DFT results

crystal; space group; system; theory; remark; result
HfO2 (hafnium(IV) oxide); Pca21; vacancy on the O sublattice complexed with Hf-site Sc, charge +2, spin 1/2, on the O site with 3 Hf at a mean 2.10 Å, about C1 symmetry, nucleus: O with 2 Hf at 2.06 to 2.18 Å and 1 Sc at 2.09 Å, 2.73 Å from the atom with the most spin; HSE06; the electron may be partly the host's own; "a_iso(¹⁷O) -3.97 MHz; anisotropic ¹⁷O hyperfine coupling constant b (A∥ = a + 2b) -4.15 MHz; spin density integrated over the atom's Voronoi cell 0.021 electrons; local s-channel spin population (PAW-sphere projection) 0.001 electrons; site-projected net spin of p character (PAW sphere) 0.020 electrons"
monoclinic zirconium(IV) oxide; P21/c; Zr-site La complexed with O-site C, charge 0, spin 1/2, on the O site with 4 Zr at a mean 2.21 Å, about C1 symmetry, nucleus: O with 1 C at 1.39 Å and 3 Zr at 2.23 to 2.45 Å, 1.39 Å from the atom with the most spin; DD-PBE0 on HSE06 geometries; -; "a_iso(¹⁷O) -20.8 MHz; anisotropic ¹⁷O hyperfine coupling constant b (A∥ = a + 2b) -33.6 MHz; ¹⁷O quadrupolar coupling constant C_Q -6.70 MHz; spin density integrated over the atom's Voronoi cell 0.191 electrons"
alpha-aluminum(III) oxide; R-3c; vacancy on the Al sublattice complexed with Al-site Hf, charge 0, spin 1, about C1 symmetry, nucleus: O with 3 Al at 1.88 to 1.95 Å, with the most spin; r²SCAN on HSE06 geometries; in a test radical the isotropic part was over 25% off the all-electron value; "a_iso(¹⁷O) -46.5 MHz; anisotropic ¹⁷O hyperfine coupling constant b (A∥ = a + 2b) -56.7 MHz"